Calculated properties

H-terminated Si(100)-(2×1) (one H per dimer atom) vs. a-SiO₂ (4.1 OH/nm²), initial uptake of MoCl5 after the inhibitor acetic acid (100 Pa; a layer with a one-molecule gap in each cell wherever it stays), precursor pressure of 10 Pa / transition-state theory on r2SCAN+rVV10 (no better than guessing on published processes) (remark: this method missed its lab check on sticking probabilities; first steps on ideal surfaces, not a film's selectivity; one patch of a glass that a learned potential made; the slab has a lower form; this approach missed its lab check on selectivity) / log₁₀[r_uptake(H-terminated Si)/r_uptake(SiO₂)] at 250 °C 1.6